Simulation summary

Task: estimate the RPBE ΔSCF on r2SCAN+rVV10 geometries result for a Cl atom (bonded to W, and to Ti of the surface; one of 4 alike) of intact adsorbed WCl5 on bare TiN(100) surface (coverage 0.86 × 10¹⁴ cm⁻²) (remark: not checked against measurements).
Answer: ΔBE(Cl 2p3/2) vs. Cl bonded to H in HCl(g) (adsorbate-free surface work function Φ added) -5.66 eV

Q: What does PBEsol ΔSCF on r2SCAN+rVV10 geometries give for a Cl atom (bonded to Al, and to Hf of the surface; accepting an H bond from O) of intact adsorbed AlMeCl2 on monoclinic HfO2(-111) hydroxylated to 2.3 bridged and 2.3 terminal OH groups/nm² (coverage 0.76 × 10¹⁴ cm⁻²) (remark: not checked against measurements; a bond of the surface opens)?
A: The core-level Cl 2p3/2 binding-energy shift (relative to Cl bonded to Al in gaseous AlMeCl2) is -1.73 eV.

Q: What does r2SCAN ΔSCF on r2SCAN+rVV10 geometries give for a Cl atom (bonded to Ta, and to Al of the surface; one of 4 alike) of intact adsorbed TaCl5 on bare NiAl(110) surface (coverage 1.08 × 10¹⁴ cm⁻²) (remark: not checked against measurements)?
A: The ΔE_B(Cl 2p3/2) + Φ(adsorbate-free surface), relative to the average over 5 Cl bonded to Ta in gaseous TaCl5 is -2.21 eV, the initial-state part of the Cl 2p3/2 shift (relative to Cl bonded to Ta in gaseous TaCl5, a mean over 5 such atoms, after adding the adsorbate-free surface's work function) is 0.10 eV and the final-state (screening) part of the Cl 2p3/2 shift (relative to Cl bonded to Ta in gaseous TaCl5, a mean over 5 such atoms, after adding the adsorbate-free surface's work function) is -2.31 eV.

Task: estimate the r2SCAN ΔSCF on r2SCAN+rVV10 geometries result for a Cl atom (in Cl3Si; bonded to Si; Cl-Si 2.03 Å; one of 4 alike) of the adsorbed product of the step Si2Cl6 → SiCl3* + SiCl3* (SiCl3 = trichlorosilyl) on bare InP(110) surface (coverage 0.68 × 10¹⁴ cm⁻²) (remark: not checked against measurements; the product may have lower forms).
Answer: Cl 2p3/2 BE shift (reference: Cl attached to Si in Si2Cl6 vapor) -1.35 eV, initial-state contribution to the Cl 2p3/2 core-level shift relative to Cl bonded to Si in gas-phase Si2Cl6 0.07 eV and final-state contribution to the Cl 2p3/2 core-level shift relative to Cl bonded to Si in gas-phase Si2Cl6 -1.42 eV

Q: What does PBEsol ΔSCF on r2SCAN+rVV10 geometries give for a Cl atom (bonded to 2 Ta of the surface) of reacted SiCl2 (split into ClSi (on N and Ta) and Cl (on Ta)) on clean, distorted cubic TaN(100) surface (coverage 0.65 × 10¹⁴ cm⁻²) (remark: not checked against measurements; the thin slab distorts; the surface is metastable, as it has a lower form; includes a rearrangement of the slab; the slab is probably too thin, so it may be 0.4 eV off; other products may be lower)?
A: The ΔBE(Cl 2p3/2) vs. Cl bonded to Si in SiCl2(g) (adsorbate-free surface work function Φ added) is -3.57 eV.

Task: estimate the HSE06 ΔSCF on r2SCAN+rVV10 geometries result for a Cl atom (bonded to Si, and to Al of the surface; Cl-Si 2.34 Å, Cl-surface Al 2.33 Å; one of 2 alike) of intact adsorbed SiCl4 on AlN(0001) with 0.75 F per top-layer Al atom (coverage 1.00 × 10¹⁴ cm⁻²) (remark: not checked against measurements; the slab has an unscreened polarization field; at best metastable, as a reacted form is lower; a bond of the surface opens).
Answer: Cl 2p3/2 BE shift (reference: Cl attached to Si in SiCl4 vapor) -0.66 eV

Q: What does r2SCAN ΔSCF on r2SCAN+rVV10 geometries give for a Cl atom (in Cl5Si2; bonded to Si; Cl-Si 2.09 Å; one of 2 alike) of reacted Si2Cl6 (split into Cl5Si2 (on Cu) and Cl (on Cu)) on adsorbate-free Cu(100) (coverage 0.99 × 10¹⁴ cm⁻²) (remark: not checked against measurements; other products may be lower)?
A: The ΔBE(Cl 2p3/2) vs. Cl bonded to Si in Si2Cl6(g) (adsorbate-free surface work function Φ added) is -2.81 eV, the Cl 2p3/2 BE shift, initial-state part (adsorbate-free surface WF added, reference: Cl bonded to Si in gas-phase Si2Cl6) is -0.53 eV and the Cl 2p3/2 BE shift due to final-state effects, referenced to Cl bound to Si in Si2Cl6 vapor (WF of the adsorbate-free surface added to the BE) is -2.28 eV.

Q: What does HSE06 ΔSCF on r2SCAN+rVV10 geometries give for a Cl atom (in Cl2MoO2; bonded to Mo; one of 2 alike) of reacted MoO2Cl2 (split into Cl2MoO (on O) and O (on Si)) on OH–Si(111) with 100% coverage of the atop sites (coverage 0.87 × 10¹⁴ cm⁻²) (remark: not checked against measurements; an idealized termination; other products may be lower)?
A: The Cl 2p3/2 BE shift (reference: Cl attached to Mo in MoO2Cl2 vapor) is -4.46 eV.

Task: estimate the PBEsol ΔSCF on r2SCAN+rVV10 geometries result for a Cl atom (in Cl4Mo; bonded to Mo, and to Au of the surface; one of 2 alike) of the adsorbed product of the step MoCl5 → MoCl4* + Cl* on adsorbate-free Au(111) (coverage 0.86 × 10¹⁴ cm⁻²) (remark: not checked against measurements; the real surface's full reconstruction is left out; the product may have lower forms).
Answer: ΔBE(Cl 2p3/2) vs. Cl bonded to H in HCl(g) (adsorbate-free surface work function Φ added) -4.37 eV

Q: What does r2SCAN ΔSCF on r2SCAN+rVV10 geometries give for a Cl atom (bonded to Hf, and to Si of the surface; one of 2 alike) of intact adsorbed HfCl4 on clean p(2×2)-reconstructed Si0.5Ge0.5(100) surface with asymmetric dimers (coverage 0.82 × 10¹⁴ cm⁻²) (remark: not checked against measurements; one random arrangement of the alloy)?
A: The Cl 2p3/2 BE shift (reference: Cl attached to Hf in HfCl4 vapor) is -1.39 eV, the initial-state contribution to the Cl 2p3/2 core-level shift relative to Cl bonded to Hf in gas-phase HfCl4 is 0.83 eV and the final-state contribution to the Cl 2p3/2 core-level shift relative to Cl bonded to Hf in gas-phase HfCl4 is -2.22 eV.

Q: What does r2SCAN ΔSCF on r2SCAN+rVV10 geometries give for a Cl atom (bonded to 2 In of the surface) of reacted BCl3 (split into BCl2 (on O) and Cl (on In)) on bare bixbyite In2O3(111) (coverage 0.56 per nm²) (remark: not checked against measurements; other products may be lower)?
A: The Cl 2p3/2 BE shift (reference: Cl attached to B in BCl3 vapor) is -3.36 eV, the initial-state contribution to the Cl 2p3/2 core-level shift relative to Cl bonded to B in gas-phase BCl3 is -1.28 eV and the final-state contribution to the Cl 2p3/2 core-level shift relative to Cl bonded to B in gas-phase BCl3 is -2.08 eV.

Q: What does r2SCAN ΔSCF on r2SCAN+rVV10 geometries give for a Cl atom (bonded to Ta; Cl-Ta 2.33 Å) of intact adsorbed TaCl5 on amorphous Al2O3 surface at a coverage of 7.2 F atoms per nm² (coverage 0.90 × 10¹⁴ cm⁻²) (remark: not checked against measurements; one small patch, and a learned potential made the glass; the surface is metastable, as it has a lower form; a bond of the surface opens)?
A: The Cl 2p3/2 core-level shift vs. the mean of the 5 Cl atoms bonded to Ta in gas-phase TaCl5 is -1.21 eV, the initial-state part of the Cl 2p3/2 BE shift, referenced to Cl bonded to Ta in gaseous TaCl5, mean over 5 such atoms is -0.49 eV and the final-state effect on the Cl 2p3/2 BE shift, referenced to Cl bonded to Ta in the gas-phase TaCl5 molecule (average of 5 such atoms) is -0.72 eV.

Task: estimate the r2SCAN ΔSCF on r2SCAN+rVV10 geometries result for a Cl atom (in Cl3Si; bonded to Si; one of 3 alike) of the adsorbed product of the step O-H* + SiCl4 → O-SiCl3* + HCl on (001)-oriented anatase TiO2 after surface hydroxylation (4.7 × 10¹⁴ terminal OH groups/cm²) (coverage 0.78 × 10¹⁴ cm⁻²) (remark: not checked against measurements; the real surface's full reconstruction is left out; the product may have lower forms).
Answer: Cl 2p3/2 BE shift (reference: Cl attached to Si in SiCl4 vapor) -1.14 eV, initial-state contribution to the Cl 2p3/2 core-level shift relative to Cl bonded to Si in gas-phase SiCl4 -0.18 eV and final-state contribution to the Cl 2p3/2 core-level shift relative to Cl bonded to Si in gas-phase SiCl4 -0.96 eV

Task: estimate the PBEsol ΔSCF on r2SCAN+rVV10 geometries result for a Cl atom (bonded to Mo; one of 3 alike) of intact adsorbed MoOCl4 on Mo(110) with one threefold-site O atom per two top-layer Mo atoms (2×1 periodicity) (coverage 0.89 × 10¹⁴ cm⁻²) (remark: not checked against measurements; partly dissociated, with a bond stretched by over 18%; at best metastable, as a reacted form is lower).
Answer: ΔBE(Cl 2p3/2) vs. Cl bonded to Mo in MoOCl4(g) (adsorbate-free surface work function Φ added) -2.85 eV

Task: estimate the HSE06 ΔSCF on r2SCAN+rVV10 geometries result for a Cl atom (bonded to 2 F, and to O of the surface) of intact adsorbed ClF3 on hydroxylated m-ZrO2(-111) slab with 4.5 bridge-bonded OH per nm² of surface (coverage 0.75 × 10¹⁴ cm⁻²) (remark: not checked against measurements; at best metastable, as a reacted form is lower; less sure, as electrons probably drifted into a level that the hole pulls down).
Answer: ΔE_B(Cl 2p3/2) relative to Cl bound to 3 F in ClF3(g) -4.27 eV

Q: What does PBEsol ΔSCF on r2SCAN+rVV10 geometries give for a Cl atom (bonded to Cl, and to Si of the surface) of intact adsorbed Cl2 on bare (0001) face of beta-Si3N4 (coverage 0.67 × 10¹⁴ cm⁻²) (remark: not checked against measurements; the surface is metastable, as it has a lower form; at best metastable, as a reacted form is lower; less sure, as electrons probably drifted into a level that the hole pulls down)?
A: The Cl 2p3/2 core-level shift (CLS) from Cl bonded to Cl in the free Cl2 molecule is -1.36 eV.

Task: estimate the r2SCAN ΔSCF on r2SCAN+rVV10 geometries result for a Cl atom (in Cl2Si; bonded to Si) of reacted SiHCl3 (split into Cl2Si (on Rh), H (on Rh) and Cl (on Rh)) on bare Rh(111) (coverage 1.01 per nm²) (remark: not checked against measurements; other products may be lower).
Answer: ΔBE(Cl 2p3/2) vs. Cl bonded to Si in SiHCl3(g) (adsorbate-free surface work function Φ added) -2.54 eV, Cl 2p3/2 BE shift, initial-state part (adsorbate-free surface WF added, reference: Cl bonded to Si in gas-phase SiHCl3) -0.07 eV and Cl 2p3/2 BE shift due to final-state effects, referenced to Cl bound to Si in SiHCl3 vapor (WF of the adsorbate-free surface added to the BE) -2.47 eV

Q: What does r2SCAN ΔSCF on r2SCAN+rVV10 geometries give for a Cl atom (in Cl3Hf; bonded to Hf) of reacted HfCl4 (split into Cl3Hf (on Ga and O) and Cl (on Ga)) on bare β-Ga2O3(010) (coverage 0.73 per nm²) (remark: not checked against measurements; the surface is metastable, as it has a lower form; other products may be lower)?
A: The Cl 2p3/2 BE shift (reference: Cl attached to Hf in HfCl4 vapor) is -2.41 eV, the initial-state contribution to the Cl 2p3/2 core-level shift relative to Cl bonded to Hf in gas-phase HfCl4 is -1.42 eV and the final-state contribution to the Cl 2p3/2 core-level shift relative to Cl bonded to Hf in gas-phase HfCl4 is -0.99 eV.

Task: estimate the r2SCAN ΔSCF on r2SCAN+rVV10 geometries result for a Cl atom (in Cl2H2O2V; bonded to V) of the adsorbed product of the step O-VOCl2* + H2O → O-VCl2(OH)2* (earlier: VOCl3 binds at O-H and loses Cl as HCl) on silanol-terminated SiO2 (α-cristobalite, (101) face) with 4.9 single ≡Si–OH sites per nm² (coverage 0.61 × 10¹⁴ cm⁻²) (remark: not checked against measurements; the product may have lower forms).
Answer: Cl 2p3/2 BE shift (reference: Cl attached to V in VOCl3 vapor) -1.04 eV, initial-state contribution to the Cl 2p3/2 core-level shift relative to Cl bonded to V in gas-phase VOCl3 -0.17 eV and final-state contribution to the Cl 2p3/2 core-level shift relative to Cl bonded to V in gas-phase VOCl3 -0.87 eV

Q: What does PBEsol ΔSCF on r2SCAN+rVV10 geometries give for a Cl atom (in Cl5Si2; bonded to Si; one of 5 alike) of reacted Si2Cl6 (split into Cl5Si2 (on As) and Cl (on Ga)) on bare GaAs(110) surface (coverage 0.74 × 10¹⁴ cm⁻²) (remark: not checked against measurements; other products may be lower)?
A: The Cl 2p3/2 BE shift (reference: Cl attached to Si in Si2Cl6 vapor) is -1.33 eV.

Task: estimate the RPBE ΔSCF on r2SCAN+rVV10 geometries result for a Cl atom (in Cl2MoO; bonded to Mo, and to Ir of the surface) of the adsorbed product of the step MoO2Cl2 → MoOCl2* + O* on bare Ir(111) (coverage 0.98 per nm²) (remark: not checked against measurements; the product may have lower forms).
Answer: ΔBE(Cl 2p3/2) vs. Cl bonded to Mo in MoO2Cl2(g) (adsorbate-free surface work function Φ added) -2.39 eV

Task: estimate the PBEsol ΔSCF on r2SCAN+rVV10 geometries result for a Cl atom (bonded to Si, and to Pt of the surface) of intact adsorbed SiMe3Cl on bare Pt(111) (coverage 0.94 per nm²) (remark: not checked against measurements; at best metastable, as a reacted form is lower).
Answer: core-level Cl 2p3/2 binding-energy shift (relative to Cl bonded to Si in gaseous SiMe3Cl, after adding the adsorbate-free surface's work function) -0.63 eV

Q: What does r2SCAN ΔSCF on r2SCAN+rVV10 geometries give for a Cl atom (bonded to Si of the surface; one of 2 alike) of reacted PCl3 (split into P (on Co and Si), 2 × Cl (on Si) and Cl (on Co and Si)) on clean CoSi2(111) surface with Si–Co–Si trilayer termination (coverage 0.91 × 10¹⁴ cm⁻²) (remark: not checked against measurements; other products may be lower)?
A: The ΔBE(Cl 2p3/2) vs. Cl bonded to P in PCl3(g) (adsorbate-free surface work function Φ added) is -2.76 eV, the Cl 2p3/2 BE shift, initial-state part (adsorbate-free surface WF added, reference: Cl bonded to P in gas-phase PCl3) is -0.38 eV and the Cl 2p3/2 BE shift due to final-state effects, referenced to Cl bound to P in PCl3 vapor (WF of the adsorbate-free surface added to the BE) is -2.38 eV.

Task: estimate the r2SCAN ΔSCF on r2SCAN+rVV10 geometries result for a Cl atom (bonded to Ta; Cl-Ta 2.27 Å) of intact adsorbed TaCl5 on clean NiSi(010) surface (indexed in Pnma with b as the shortest axis) (coverage 0.89 × 10¹⁴ cm⁻²) (remark: not checked against measurements; the thin slab distorts; the surface is metastable, as it has a lower form; at best metastable, as a reacted form is lower).
Answer: ΔE_B(Cl 2p3/2) + Φ(adsorbate-free surface), relative to the average over 5 Cl bonded to Ta in gaseous TaCl5 -2.30 eV, initial-state part of the Cl 2p3/2 shift (relative to Cl bonded to Ta in gaseous TaCl5, a mean over 5 such atoms, after adding the adsorbate-free surface's work function) -0.03 eV and final-state (screening) part of the Cl 2p3/2 shift (relative to Cl bonded to Ta in gaseous TaCl5, a mean over 5 such atoms, after adding the adsorbate-free surface's work function) -2.27 eV